interstitial H near the interface of amorphous Al2O3 on SnO(001), 0.0 Å into the SnO from interface 1, bonded to 1 O at charge +1, bonded to 1 Sn at charge -1 by HSE06+D3(BJ) (remark: one site in one model; one charge is only metastable; includes a wider rearrangement of the stack; the H stays a proton, with its electrons on the stack's own atoms; this method missed its lab check) → position of the vertical 0 → +1 level above the top of the valence band of SnO 0.48 eV, E(q = +1, geometry of q = 0) − E(q = +1, relaxed geometry) 0.24 eV, configuration-coordinate difference ΔQ between the +1 and 0 charge states 5.0 amu^½ Å
alpha-Al₂O₃, O-site N adjacent to Al-site Zr, charge 0, C1 symmetry, local vibrational mode: the only one, mainly a stretch of Zr-N by HSE06 at r2SCAN's lattice (remark: its lab check passed, but had no case like this) → harmonic vibrational wavenumber 978 cm⁻¹
SiO₂(101) (α-cristobalite, 4.9 single silanols/nm²), band of the bend of OH bonded to Si (mixed with the Si-O stretch of OH bonded to Si; one mode per cell) at the reacting site after the step O-HfCl3* + H2Se → O-HfCl2(SeH)* + HCl (earlier: HfCl4 binds at O-H and loses Cl as HCl), cell area 1.6 nm² by r2SCAN+rVV10 (remark: such values missed their lab check in r2SCAN+rVV10; the product may have lower forms) → ω_harm 1006 cm⁻¹
isolated slab with 6 metal-atom layers built from bulk antipolar Pbca HfO₂ in the (100) orientation, -1.5% biaxially strained bare slab, indexed to a 10.0 × 5.2 × 5.0 Å cell by r2SCAN+rVV10 (remark: not checked against measurements; it may have no barrier to the lower form; only metastable) → surface energy γ (mean of both faces, relative to the equally strained crystal) 2.5 J/m2, ΔE vs. unstrained bulk m-phase (P21/c) 702.5 meV per cation, E_rel with respect to the lowest minimum located for this film 97 meV per cation, absolute electrostatic potential energy difference between the vacuum regions on either side of the slab 0.35 eV
amorphous phase of In-Ga-Zn-O with 1:2:1 cation stoichiometry, O atom (bonded to 2 In and 2 Ga; 3.37 Å from the defect) at interstitial H (charge +1; as a hydroxyl; nearest metals Zn at 2.2 Å, Zn at 2.6 Å, Ga at 2.7 Å, Ga at 2.8 Å and In at 2.9 Å) by DFT (r2SCAN) (remark: not checked against measurements; a learned potential made the glass; without the cell's charged background, about 0.2 eV higher per unit of positive charge; with the core hole its sign may differ) → O 1s XPS binding energy shift (initial-state approximation) referenced to the mean of all O sites in the defect-free film 0.39 eV, initial-state contribution to the O 1s binding energy shift, referenced to the same atom with no defect present 0.09 eV
2H-WS₂:Zr (P63/mmc, [Zr] = 7.7×10²⁰ cm⁻³, 4.17% of W sites), layered bulk, periodic dopants (q = 0), undoped r2SCAN+rVV10 cell, w/o SOC by LAK on r2SCAN+rVV10 geometries (remark: not checked against measurements; its carriers just fill a band of the ordered array, and might be free in a random alloy) → conduction valley energy at k = K + 0.25(H − K) relative to the CBM in the undoped host 0.163 eV, Δ(E_valley − E_CBM) on doping for the conduction valley at fraction 0.25 from K toward H 0.033 eV
ordered Hf₀.₅Zr₀.₅O₂ [Pc, No. 7], Hf-site Fe, polar orthorhombic phase, Hf and Zr in alternate (001) planes, charge +1, spin 5/2, about C1 symmetry, nucleus: O with 1 Fe at 2.07 Å, 1 Hf at 2.09 Å and 2 Zr at 2.11 to 2.25 Å, 2.07 Å from the atom with the most spin by DD-PBE0 on HSE06 geometries (remark: a lower, rearranged state exists) → ¹⁷O isotropic hyperfine coupling constant -11.6 MHz, electron–nuclear dipolar coupling constant T for ¹⁷O (A∥ = A_iso + 2T) -4.45 MHz, ¹⁷O quadrupole coupling constant -1.34 MHz, net spin within the atom's Voronoi cell 0.132 electrons
zinc-blende GaP, Ga-site Ag, net magnetization 1 μB (q = -1), 0 μB (q = -2) by HISS (remark: from an extrapolated curve; such barriers missed their lab check, and real ones can be far lower) → classical hole capture barrier at charge -2 from the configuration coordinate diagram 1.20 eV
Si–N bond cleavage by aqueous H₂F₃⁻ in the silicon nitride cluster model Si(OH)₃-NHSi(OH)₃, associative pathway, 3 additional explicit waters, etchant concentration 1 mol/L by LC-ωPBE-D3(BJ)/SMD//B3LYP-D4 (remark: this method missed its lab check; the change with temperature is unreliable; ωB97M-V's Si-N barriers are far below those from measured etch rates) → log10 k (Eyring, per bond, k in s⁻¹, 80 °C, 1 M etchant) 4.4
amorphous InGaZnO4 with 6.9 OH per nm², Zn atom (bonded to 2 C, and to O of the surface) of intact adsorbed ZnEt2, coverage 0.43 per nm² by PBEsol ΔSCF on r2SCAN+rVV10 geometries (remark: not checked against measurements; one small patch, and a learned potential made the glass; the surface is metastable, as it has a lower form) → core-level Zn 2p3/2 binding-energy shift relative to Zn bonded to 2 C in gaseous ZnEt2 -2.04 eV
single-layer WSe₂ with an amorphous HfO₂ overlayer, O atom (bonded to 3 Hf at 2.14 to 2.23 Å; 5.1 Å from the defect's centre; 2.8 Å into the amorphous HfO2 from the interface) at interstitial H (charge -1; 1.2 Å into the amorphous HfO2 from the interface) in a stack by HSE06 on HSE06+D3(BJ) geometries (remark: one small model of the interface) → ground-state IAO charge of O -0.83 e
aqueous cleavage of the Si-C bond of SiH-CH2 at a corner of the cage Si4(CH2)6, whose other corners bear H (a cluster model of SiC) by acid hydrolysis with H3O⁺, dissociative reaction path, 1 M etchant, 3 added explicit waters by ωB97M-V/SMD//B3LYP-D4 (remark: this method missed its lab check; no saddle was found, so a constrained structure stands in for it; probably too high, as the hydronium must stay beside the bond) → electronic energy of transition state 3, in which Si-O forms and one H is transferred, measured from the separated reactants 111.0 kJ/mol
reconstructed SrO-terminated tetragonal SrTiO₃(001) after hydroxylation, with bridging OH on two Sr and lattice OH, in which 1.7 OH per nm² have been replaced by F, reaction OH(surface) + HF(g) → F(surface) + H2O(g), 1.21 nm² surface cell by RPBE//r2SCAN+rVV10 (remark: not checked against measurements) → average reaction energy from zero to this coverage -0.82 eV, coverage-averaged reaction energy, 0.8 nm⁻² → this coverage -0.81 eV
tetragonal (P42/nmc) HfO2 with La on 12.5% of the cation sites and compensating vacancies on 3.12% of the O sites, clamped to the polar phase's (001) plane at +2% biaxial strain, in its own lowest orientation, one quasi-random Hf28La4O62 cell by DFT (r2SCAN) (remark: the same calculation in r2SCAN+rVV10 missed its lab check; the polar phase is strongly distorted; the tetragonal cell is distorted, and is tetragonal only on average) → film energy relative to the polar orthorhombic phase (Pca2_1) film -11.9 meV per formula unit
CF₂ adsorbed on bare 4H-SiC(112̄0), coverage 0.93 per nm², reacted: split into CF (on C and Si) and F (on Si), 1 C-F bond opened by HSE06-D3//r2SCAN+rVV10 (remark: the same calculation in r2SCAN+rVV10 missed its lab check; other products may be lower) → reaction energy for chemisorption from the gas, with reaction at the surface (negative = exothermic) -4.45 eV
the aqueous cleavage of the Si-C bond of SiF3-C≡CH (a cluster model of a low-k film, as made or after a plasma) by OH⁻, 3 further explicit waters, etchant at 1 mol/L, associative path by PBE0-D3(BJ)/SMD//B3LYP-D4 (remark: this method missed its lab check; in ωB97M-V/SMD it lies below a neighboring minimum, so is no barrier from that side) → relative free energy of TS3 (2 H transfers, 25 °C, isolated reactants = 0) -19.4 kJ/mol